- aqueous cleavage of the Si-Si bond of SiH(OSiH3)2-SiH3 (a cluster model of silicon's native oxide) by water, +3 explicit H2O, pure H2O, associative: ωB97M-V/SMD//B3LYP-D4 (remark: this method missed its lab check) free energy of activation ΔG_act (25 °C, max. rise from reactants or any prior minimum) 99.5 kJ mol⁻¹, log₁₀(k_TST/s⁻¹) per bond (pure H₂O, 25 °C) -4.6
- the aqueous cleavage of the Si-O bond of Si(OSiH3)F2-OSiH3 (a cluster model of SiO2) by NH2OH (by its O), 3 further explicit waters, etchant at 1 mol/L, an alternative to the lowest path found, associative path: PBE0-D3(BJ)/SMD//B3LYP-D4 (remark: this method missed its lab check) free energy of activation ΔG_act (25 °C, max. rise from reactants or any prior minimum) 53.0 kJ mol⁻¹